Calculations on a free-standing (110) film of 6 cation layers cut from rutile (P42/mnm) TiO2 (bare) with r2SCAN+rVV10 (remark: not checked against measurements) yield a diagonal component of the surface stress tensor along the 2.95 Å cell edge (tension positive) of 1.56 N/m, a surface stress σ_s perpendicular to the 2.95 Å cell vector (negative if compressive) of 2.42 N/m and an absolute shear surface stress along the 2.95 Å lattice vector of 0.01 N/m.